First-principles data

Q: What does r2SCAN+rVV10 give for Au2IrWSe6 (P21)?
A: The net magnetic moment is 0.0 μB per atom.

Q: What does HSE06 hybrid DFT give for SrVO3 (P4mm)?
A: The net magnetic moment is 0.0 μB per atom.

Task: estimate the r2SCAN+U result for CCoO6W (P2_1/c, no. 14).
Answer: net magnetic moment 0.0 μB per atom

Q: What does HSE06 hybrid DFT give for Cu2IrRe2RhS8 (P-1, no. 2)?
A: The net magnetic moment is 0.0 μB per atom.

Task: estimate the r2SCAN+U result for CoLi2NiO4 (C2/c, no. 15).
Answer: formation energy -1.6 eV per atom

Q: What does r2SCAN+rVV10 give for SeS2 (C2)?
A: The formation energy is 0.0 eV per atom.

Q: What does r2SCAN+rVV10 give for MoSe5Sn (P1, no. 1)?
A: The formation energy is -0.5 eV per atom.

Q: What does r2SCAN+rVV10 give for Co2Sb2Se5 (P21/m)?
A: The density is 6.30 g/cm³, the energy above competing phases is 150 meV/atom and the states at Fermi level is 0.26 per eV per atom.